SnPt4S4Se6 (P3m1); r2SCAN+D3(BJ) (remark: doubtful: the gap is so narrow that the bands may be crossed or inverted); calculated E_g^dir 0.823 eV